Calculated properties

Hf2Ge in I4/mcm, neutral O interstitial, 24-atom cell, Hf-rich by r2SCAN (remark: doubtful: it includes the strain energy of another functional's geometry) -> ΔEf -4.32 eV
Sc3TiN4 in #221, neutral v_N center (next to 6 Sc), 32-site supercell, all Δμ = 0 relative to the elemental phases by PBEsol -> ΔEf 4.03 eV
cubic Cs3AlF6 in #225, neutral v_Al center, 40-site supercell, all Δμ = 0 relative to the elemental phases by PBEsol -> ΔEf 16.43 eV
Ba3SrTa2O9 in #164, neutral v_Ta center, 30-site supercell, all Δμ = 0 relative to the elemental phases by LDA -> ΔEf 18.45 eV
Fe2B in #140, neutral v_Fe center, supercell of 24 atoms, under iron-rich conditions by r2SCAN (remark: doubtful: it includes the strain energy of another functional's geometry) -> ΔEf 1.75 eV
ZnTe in #119, neutral Zn_Te center, in-plane strain: +1.2% biaxial, plane: (001), cell size: 32 atoms, μ_Te at the Te-rich limit by PBEsol+D3 (remark: doubtful: it includes the strain energy of another functional's geometry) -> ΔEf 4.77 eV
Ti4Ge3Si5 in C2, neutral Ti-on-Ge antisite (site 3 of 3), 36-atom cell, from the pure elements by r2SCAN -> ΔEf 0.30 eV
ordered HfS1.5Se0.5 in #156, neutral S_i center, 24-site supercell, all Δμ = 0 relative to the elemental phases by r2SCAN+D3(BJ) -> ΔEf 1.33 eV
LiRuSn4 in #140, neutral Li_Ru center, 24-site supercell, all Δμ = 0 relative to the elemental phases by PBE -> ΔEf 0.72 eV
VNbC2 in #187, neutral Va_Nb center, 36-site supercell, all Δμ = 0 relative to the elemental phases by MACE-MPA-0 (machine-learned potential) -> ΔEf 3.62 eV
In5AlPAs5 in #1, neutral P_As center (site 2 of 5), 24-site supercell, all Δμ = 0 relative to the elemental phases by PBEsol (remark: doubtful) -> ΔEf -0.03 eV
GeSi2 in #156, neutral v_Ge center (site 2 of 2), supercell of 24 atoms, under germanium-rich conditions by LDA (remark: doubtful: it includes the strain energy of another functional's geometry) -> ΔEf 2.62 eV
NbReSi in #157, neutral v_Si center (6-fold site), 27-site supercell, all Δμ = 0 relative to the elemental phases by PBE -> ΔEf 1.45 eV
TaNbN in #8, neutral Ta_i center, 27-site supercell, all Δμ = 0 relative to the elemental phases by PET-MAD-S 1.6 (machine-learned potential) -> ΔEf 8.48 eV
TiTaAl6 in #123, neutral v_Ti center, 32-site supercell, all Δμ = 0 relative to the elemental phases by r2SCAN -> ΔEf 2.88 eV
GeSi3 in P-4m2, neutral O interstitial, 32-atom cell, Ge-rich by PBEsol (remark: doubtful) -> ΔEf -2.54 eV
ScZrGa2Ge2 in #38, neutral Sc_Ge center (next to 4 Ga, 2 Ge, 4 Sc and 2 Zr), 36-site supercell, all Δμ = 0 relative to the elemental phases by PET-OMat-S (machine-learned potential) -> ΔEf 0.15 eV
Cd2HgZn3Te6 in #156, neutral Te_Zn center (site 1 of 3), 36-site supercell, all Δμ = 0 relative to the elemental phases by PET-OMat-S (machine-learned potential) -> ΔEf 2.25 eV
ordered Hf0.5Zr0.5O2 in #7, neutral v_O center (site 4 of 4), 24-site supercell, all Δμ = 0 relative to the elemental phases by PBE (remark: doubtful) -> ΔEf 6.17 eV
B1 ScN, neutral N_i center, supercell of 32 atoms, under scandium-rich conditions by SevenNet-l3i5 (machine-learned potential) -> ΔEf 7.27 eV
GaIn5N6 in P3m1, neutral N vacancy (site 6 of 6), 36-atom cell, from the pure elements by PET-OMat-S (machine-learned potential) -> ΔEf 1.64 eV
InGaZnO4 in #160, neutral v_O center (next to 1 Ga), +0.8% biaxial epitaxial strain on (0001) (ordered-phase indexing), 28-atom simulation cell, elemental phases as reference by r2SCAN -> ΔEf 4.86 eV
FeI2 in #164, neutral Fe_i center, supercell of 24 atoms, under iodine-rich conditions by PET-OMat-S (machine-learned potential) (remark: doubtful: it includes the strain energy of another functional's geometry) -> ΔEf 1.47 eV
WMo2C3 in #187, neutral v_C center (next to 6 Mo), 24-site supercell, all Δμ = 0 relative to the elemental phases by r2SCAN -> ΔEf 2.63 eV
sphene (CaTiSiO5) in #15, neutral v_Ca center, 32-site supercell, all Δμ = 0 relative to the elemental phases by MACE-MPA-0+D3(BJ) (machine-learned potential) -> ΔEf 9.20 eV
SrAlSi in P-6m2, neutral Al-on-Si antisite, 24-atom cell, from the pure elements by PET-OMat-S (machine-learned potential) -> ΔEf 0.52 eV
WP in P-6m2, neutral P-on-W antisite, 36-atom cell, W-rich by PBEsol -> ΔEf 3.64 eV
ordered Hf0.5Zr0.5N in #123, neutral v_Zr center, 32-site supercell, all Δμ = 0 relative to the elemental phases by PET-OMat-S (machine-learned potential) -> ΔEf 2.64 eV
ordered W0.5Mo0.5Te2 in #187, neutral v_Mo center, 24-site supercell, all Δμ = 0 relative to the elemental phases by rVV10 -> ΔEf 2.71 eV
HfZrSnSe6, neutral v_Hf center in a sheet, 36-site supercell, all Δμ = 0 relative to the elemental phases by SevenNet-0 (machine-learned potential) -> ΔEf 5.82 eV
ordered Hf0.75Zr0.25O2 in #38, neutral v_O center (site 1 of 6), 24-site supercell, all Δμ = 0 relative to the elemental phases by PBEsol (remark: doubtful: it includes the strain energy of another functional's geometry) -> ΔEf 6.25 eV
MnFePd6 in #225, neutral v_Fe center, 32-site supercell, all Δμ = 0 relative to the elemental phases by r2SCAN (remark: doubtful: it includes the strain energy of another functional's geometry) -> ΔEf 2.04 eV